Sc₂Mg₂N₂SO (No. 139) | MACE-MPA-0 (machine-learned potential) (remark: doubtful: the cell and its end members may not have kept one structure) | ΔH_mix relative to MgScNO (P4/mmm) and MgScNS (P4/mmm) 50.97 meV atom⁻¹